methylated amorphous SiO2 with 2.8 Si-CH3/nm² and 1.4 OH/nm² (model of SiOCH), reaction O-H* + Ru(tmm)(CO)3 → O-Ru(CO)3(tmm·H)* (Ru(tmm)(CO)3 = tricarbonyl(trimethylenemethane)ruthenium) at a full inhibitor layer of pivalic acid (bound by tBuCOOH + OH* → C5H9O2* + H2O; 0.7 per nm²), lateral cell area 1.45 nm², under 10 Pa of gas by transition-state theory on rev-vdW-DF2//r²SCAN+rVV10 (remark: not checked against measurements; one patch of a glass that a learned potential made; the slab may have a lower form; with estimated vibrations) => E_a(from adsorbed state, 250 °C) in the Arrhenius rate law 1.42 eV, log10(k/s⁻¹) from the adsorbed state at 250 °C -0.6, log10 of the backward rate constant (s⁻¹) at 250 °C 4.4, log10(forward TOF / s⁻¹) at 250 °C, without the back reaction -10.3